Hf-site Mg near the a-HfO2/a-InGaZn4O7 interface, 0.7 Å into the amorphous HfO2 from interface 1, at a site bonded to 5 O by DFT-HSE06 (remark: one site in one model; shallow levels aren't counted) -> stable charge state at the VBM of amorphous InGaZn4O7 2 e, stable charge state at the CBM of amorphous InGaZn4O7 -2 e